Calculated properties

| compound | symmetry | case | theory | remark | highest optical phonon frequency at Γ [cm⁻¹] |
|---|---|---|---|---|---|
| Ga4AlInN6 | Cmmm | -1.6% uniaxial strain along [001] | PET-OMat-S (machine-learned potential) | without LO-TO splitting | 706 |